Simulation summary

- Mg₄TeS₃O₁₆ [P4̄3m]: SCAN0 (remark: doubtful: it includes the strain energy of another functional's geometry) ΔH_mix relative to MgSO₄ (F4̄3m) and MgTeO₄ (F4̄3m) 12.89 meV/atom
- Mg₂TeSO₈ [P4̄m2]: PBEsol+D3 (remark: doubtful: it includes the strain energy of another functional's geometry) ΔH_mix relative to MgSO₄ (F4̄3m) and MgTeO₄ (F4̄3m) 11.63 meV/atom